The band of the O-H stretch of hydrogen-bonded OH bonded to Si (one mode per cell) at the reacting site after the step O-H* + Hf(NEtMe)4 → O-Hf(NEtMe)3* + HNEtMe on alpha-cristobalite SiO₂ (101) surface carrying 4.9 × 10¹⁴ single silanols/cm² (lateral cell size 1.6 nm²) was studied in r²SCAN+rVV10 (remark: not checked against measurements; the product may have lower forms), where its infrared intensity per cell for polarization perpendicular to the surface equals 590 km/mol.

Within optB86b-vdW on r²SCAN geometries, Zr diffusing by the vacancy mechanism in CuAl₂ (I4/mcm, tetragonal) (substitutional on the Al site, paired with V_Al) (remark: the same calculation in r2SCAN missed its lab check; an upper bound) is found to have an extrinsic diffusion activation energy (fixed vacancy concentration) of 0.65 eV.

the gas-phase reaction Lu(NEt2)3 → LuH(NEt2)2 + EtN=CHMe was studied in transition-state theory on ωB97M(2)//PBE0-D3(BJ) (remark: not checked against measurements; the saddle lies below the separated products), where its log10[k∞(200 °C)/s⁻¹] equals 0.7, its log10[k∞(300 °C)/s⁻¹] equals 4.2 and its log10[k∞(400 °C)/s⁻¹] equals 6.3.

Within rev-vdW-DF2, the reaction SiH2CH3* → CH3* + SiH2* on Si-terminated hexagonal MoSi2(10-11) (remark: not checked against measurements) is found to have a reaction energy E_rxn, non-interacting separate adsorbates of -0.17 eV.

Within ωB97M-V/SMD//B3LYP-D4 with no outer waters, the [Ga(C₆H₅N₃)(H₂O)₅]³⁺ complex in water (octahedral, singlet, ligand bound by 1 ring N, protonated at ring N; ligand, in any protonation state: benzotriazole) is found to have a HOMO level of -9.573 eV, an orbital energy of the possibly diffuse LUMO of -0.122 eV, a Gibbs energy of solvation in a continuum solvent of -1769.4 kJ/mol and a dipole moment relative to the centre of mass of 17.92 D.

Within ωB97X-D3(BJ), gaseous SiF3(dmp) (name: (3-dimethylaminopropyl)trifluorosilane) is found to have a distance from the Si centre to the nearest ligand F atom of 1.609 Å, a longest center-to-ligand Si–F distance of 1.626 Å, a distance from the silicon centre to a ligand carbon atom of 1.872 Å, a r(Si-N) of 2.230 Å, a smallest C–Si–F bond angle of 97 degrees and a largest angle subtended at Si by C and F of 126 degrees.

a free-standing (001) film of 4 cation layers cut from monoclinic (P21/c) ZrO2 (bare) was studied in one-shot HSE06 on r²SCAN+rVV10 orbitals and geometries (remark: this method missed its lab check; the k-mesh can miss a band edge), where its ionization energy (IE) from the bulk VBM to the mean vacuum level of the two faces equals 8.38 eV.

the gas-phase dissociative ionization e⁻ + WCl5(NCMe) → WCl5⁺ + MeCN + 2 e⁻ (NCMe: acetonitrile) was studied in B2GP-PLYP-D3(BJ)//ωB97X-D3(BJ) (remark: not checked against measurements), where its thermochemical threshold at 0 K equals 9.32 eV.